compound & system & method & remark & vibrational frequency in the harmonic approximation [1/cm] \\
\hline
(10-10) face of AlN whose topmost Al atoms each carry one OH and whose topmost N atoms each carry one H & band of the bend of NH bonded to three Al (the higher in wavenumber of 2 such; one mode per cell) at the reacting site after the step O-H* + HfCl4 → O-HfCl3* + HCl, 0.9 nm² cell & rev-vdW-DF2 & the product may have lower forms & 1000 \\